1. cyclo[C(CH2CH3)CH2CH2CHCH] adsorbed on Ir(100): rev-vdW-DF2 closest C(ads)–Ir(surf) contact 2.12 Å, closest H(ads)–Ir(surf) contact 1.88 Å, r_max(C–C), adsorbate-internal bonds 1.54 Å, d_C–H of the adsorbed species 1.17 Å